DFT results

F/a-Al₂O₃ at 7.2 F atoms nm⁻², F atom (in a molecule with no bond to the surface; bonded to Cl; one of 2 alike) of intact adsorbed ClF3, at a coverage of 0.90/nm² by r2SCAN+rVV10 (remark: one small patch, and a learned potential made the glass; the surface is metastable, as it has a lower form; partly dissociated, with a bond stretched by over 18%; a bond of the surface opens) => internuclear distance of the fluorine-chlorine bond 1.62 Å, z coordinate relative to the highest non-hydrogen atom of the slab without adsorbate 1.2 Å
hydroxylated monoclinic HfO2(-111), with 2.3 terminal OH and 2.3 bridging OH per nm², F atom (bonded to Cl) of intact adsorbed ClF3, coverage 0.76 per nm² by r2SCAN+rVV10 (remark: partly dissociated, with a bond stretched by over 18%; at best metastable, as a reacted form is lower) => internuclear distance of the fluorine-chlorine bond 1.76 Å, z coordinate relative to the highest non-hydrogen atom of the slab without adsorbate 2.3 Å